When the reaction O-GaEt2* + H2 → O-GaHEt* + C2H6 (co-reactant's ligand exchange; following O-H* + GaEt3 → O-GaEt2* + C2H6; the grafted Ga is bonded to one O and one OH of the surface) on α-cristobalite SiO₂(101) surface with 4.9 single silanol groups/nm² (1.63 nm² supercell) is calculated with rev-vdW-DF2//r2SCAN+rVV10 (remark: not checked against measurements), the reactant adsorption energy (negative if bound) is -0.08 eV, the ΔE_rxn (separated reactants → separated products) is -0.32 eV, the pre-desorption reaction energy E_rxn (vs. separated reactants) is -0.57 eV and the E_des of the gas-phase product is 0.25 eV. We ran r2SCAN on H added to a regular Ge-Ge bond near the nitridated GeO₂/Ge(001) interface (1.1 Å from interface 2 on the Ge side) (remark: one site in one model; a metastable level in HSE06; the passivant doesn't stay bonded at the defect; the defect moves or rebonds away from this site; its depth differs with its charge; the same calculation in HSE06 missed its lab check) and found that its Et − Ev (0/-1), Ge is 0.13 eV.